compound & case & method & remark & ionisation energy from the bulk band edge (mean of both faces) [eV] \\
\hline
a free-standing (112) film of 8 cation layers cut from tetragonal (P42/nmc) HfO2 & indexed on a 3.6 × 3.6 × 5.2 Å cell, at -3% biaxial strain, bare & HSE06 on r²SCAN+rVV10 geometries & this method missed its lab check; it may have no barrier to the lower form; only metastable; the k-mesh can miss a band edge & 8.05 \\
freestanding (110)-oriented tetragonal ZrO2 (P42/nmc) thin film with a thickness of 6 cation layers & indices based on a 3.6 × 3.6 × 5.2 Å unit cell, +3% in-plane biaxial strain, no adsorbates, symmetry imposed & r²SCAN+rVV10 & the same calculation in HSE06 missed its lab check; keeps its phase only while its symmetry is held; the k-mesh can miss a band edge & 7.85 \\